DFT results

initially bare amorphous InGaZnO4, then modified (added HCl: 12.0 per nm²), recoil ejection of Ga(OH2) from the surface, kick along the outward normal to the group Ga(OH2) as a whole, which has 4 Ga-O bonds to the surface and whose Ga lies 6.90 Å below the highest atom, 1.16 nm² cell at 0 K, one trajectory after a recoil of 20.41 eV, the departing fragment being the kicked atoms with any ligands that hung on them, less any that have broken away
functional: r2SCAN molecular dynamics
remark: may be off, as the trajectory didn't conserve energy well; a learned potential made the glass
perpendicular kinetic energy of the ejecting fragment, t = 8 fs: 18.34 eV
perpendicular kinetic energy of the ejecting fragment, t = 16.69 fs: 13.97 eV
perpendicular kinetic energy of the ejecting fragment, t = 25.59 fs: 10.42 eV
perpendicular kinetic energy of the ejecting fragment, t = 36.77 fs: 8.11 eV
perpendicular kinetic energy of the ejecting fragment, t = 50.63 fs: 6.25 eV
perpendicular kinetic energy of the ejecting fragment, t = 63.56 fs: 5.64 eV